Calculated properties

ZnInGeAs3 (Cm) by HSE06 with spin-orbit coupling => HSE06 lowest direct band gap minus fundamental band gap, both including spin–orbit coupling 0.00 eV
Ag2HgSnTe3S (Cm) by HSE06 with spin-orbit coupling => HSE06 lowest direct band gap minus fundamental band gap, both including spin–orbit coupling 0.02 eV
TeSe3O (P1) by HSE06 with spin-orbit coupling => HSE06 lowest direct band gap minus fundamental band gap, both including spin–orbit coupling 0.30 eV